r²SCAN-D4/SMD//B3LYP-D4 run on OH⁻-induced Ge–Ge cleavage of Ge(GeH3)2F-GeH3 in water (cluster model for Ge), 3 extra explicit H2O, [etchant] = 1 M, associative pathway (remark: this method missed its lab check; the change with temperature is unreliable; ωB97M-V's barriers for Ge and SiGe are far above those from measured etch rates) finished: base-10 logarithm of the per-bond Eyring rate in s⁻¹ at 80 °C and an etchant concentration of 1 mol L⁻¹ = 0.9
HSE06 run on MgO, titanium-hydrogen pair (Ti_Mg–H_i), charge 0, spin 1/2, about Cs symmetry, nucleus: O with 1 H at 2.01 Å, 5 Mg at 2.01 to 2.26 Å and 1 Ti at 2.15 Å, 2.15 Å from the atom with the most spin, mean of 2 alike finished: isotropic ¹⁷O HFCC = 4.70 MHz, A_dip(¹⁷O) (A∥ = A_iso + 2A_dip) = -2.92 MHz, ¹⁷O nuclear quadrupole coupling e²Qq/h = 1.74 MHz, EFG asymmetry parameter η = 0.08, site spin magnetisation (Voronoi-cell integration) = 0.011 electrons, spin-up minus spin-down s occupation in the atom's PAW sphere = -0.001 electrons